According to CCSD(T)//ωB97X-D3(BJ), the gas-phase dissociative ionization e⁻ + AlH(NHtBu) → AlH⁺ + NHtBu + 2 e⁻ (remark: not checked against measurements) has an Eth (thermochemical, 0 K) of 11.09 eV.
According to B2GP-PLYP-D3(BJ)//ωB97X-D3(BJ), the gas-phase dissociative electron attachment e⁻ + RuCpH(CO)2 → RuH(CO)2 + Cp⁻ (remark: not checked against measurements) has an Eth (thermochemical, 0 K) of 3.16 eV.